Simulation summary

The neutral point defect V_S in WSSe [Pnma, No. 62] (24-atom supercell) was studied in r2SCAN+D3(BJ), where its mean radial shift ⟨Δr⟩ of the defect's first neighbours (negative if inward) equals -0.050 Å and its max. displacement of host atoms equals 0.079 Å. Within DFT-PBEsol, La₂In (001) [Pnma, No. 62] (film thickness 14.6 Å) is found to have a DOS within ~0.2 eV of E_F of 1.330 states/eV per atom. Mg₃Au₂In₃Ge [Cm, No. 8] was studied in DFT-r2SCAN (remark: doubtful: it includes the strain energy of another functional's geometry), where its enthalpy of formation equals -0.26 eV per atom. Within DFT-HSE06, BaAgI₃ (001) [C2/m, No. 12] (film thickness 5.1 Å) is found to have an ionization potential (IP) of 6.59 eV. Within HLE17, Sr₂SnI₆ [C2/m, No. 12] is found to have a direction-averaged hole mass m_h (harmonic mean) of 1.729 m₀. Within DFT-PBEsol, the point defect Sn_In (site 2 of 2) in Sc₁₂ZrIn₃ [P4/mmm, No. 123] (on 1 of 6 sublattice sites) is found to have a substitution energy of -0.65 eV. Within DFT (LDA), Mg₂ZnTe₃ (010) [Cc, No. 9] (film thickness 6.7 Å) is found to have an ionization potential (IP) of 5.89 eV. The (100) surface of CsAlH2 [Cmcm] (11.9 Å film) was studied in DFT-HSE06, where its E_vac − E_CBM equals 1.61 eV. Within HSE12, FeBi₂ (101) [I4/mcm, No. 140] (film thickness 8.7 Å) is found to have a magnetization M of 0.94 μ_B/atom. Within MACE-MPA-0 (machine-learned potential), the neutral point defect V_O in Sc₂BiO [P4/nmm, No. 129] (supercell size: 32 atoms, reference: pure elements) is found to have a ΔE_f of 6.26 eV. Within DFT-PBEsol, KAgC2 [P42/mmc] is found to have a calculated band gap of 2.19 eV. The neutral point defect V_Ni (next to 2 Co and 10 Ni) in CoNi₇ [Fm3̄m, No. 225] (32-atom supercell) was studied in GAM, where its DOS within ~0.4 eV of E_F equals 1.433 states/eV per atom, its degree of spin polarisation around E_F equals -79.02 %, its net magnetic moment of the simulation cell (spin only) equals 25.75 Bohr magnetons and its highest spin magnetic moment among all atomic sites equals 1.942 Bohr magnetons. Within SCAN+rVV10, the neutral point defect Ca_La (site 1 of 2) in CaLa₂Se₄ [P2/m, No. 10] (28-atom supercell) (remark: doubtful: the moment doesn't fit the electron count, so bands are partly filled on this k-mesh) is found to have a net magnetic moment of the simulation cell (spin only) of 0.592 Bohr magnetons and a highest spin magnetic moment among all atomic sites of 0.087 Bohr magnetons. Within HISS, ordered Cd₀.₇₅Zn₀.₂₅S (112̄0) [R3m, No. 160] (film thickness 10.1 Å) is found to have an ionization potential (IP) of 6.94 eV. A 2D slab of CdBr₂ [R3̄m, No. 166] (2L) was studied in rVV10 (remark: doubtful), where its direction-averaged hole mass m_h (harmonic mean) equals 0.933 m₀. Within DFT-HSE06, the point defect Pt_Nb (next to 2 Au and 12 Nb) in Nb₃Au₂ [I4/mmm, No. 139] (on 1 of 15 sublattice sites) is found to have a DOS within ~0.4 eV of E_F of 0.544 states/eV per atom.